(101) surface of α-cristobalite SiO2 with 4.9 Q³ silanols/nm², band of the O-H stretch of OH bonded to Ru and Si (one mode per cell) at the reacting site after the step O-Ru(C5H5)* + H2O → O-Ru(OH)* + CpH (earlier: RuCp2 binds at O-H and loses Cp as CpH), 1.6 nm² surface cell by r2SCAN+rVV10 (remark: not checked against measurements; the product may have lower forms) => IIR per cell (E ⊥ surface) 34 km/mol